DFT results

We ran r²SCAN on N substituting for O in a stack of amorphous HfO2 sandwiched between TaN(001) electrodes, with 4.8 nm⁻² of excess O (interface #1, 2.1 Å from the electrode's outermost atomic layer, first shell of 2 Hf and 1 Ta, 8.0×10¹³/cm²) (remark: one site in one model; includes a wider rearrangement of the stack; only its sign was checked against measurements) and found that its change in n-type Schottky barrier height, ΔSBH_n (positive with rising EWF) is 0.05 eV.
We ran LAK on O_N in an amorphous-SiO2 stack between TaN(001) electrodes carrying 4.0×10¹⁴ additional O per cm² (located in the electrode at a distance of 3.5 Å from interface #2, CN = 6 (Ta), areal concentration 8.0×10¹³ cm⁻²) (remark: one site in one model; the defect moves or rebonds away from this site; only its sign was checked against measurements) and found that its change in n-type Schottky barrier height, ΔSBH_n (positive with rising EWF) is -0.03 eV.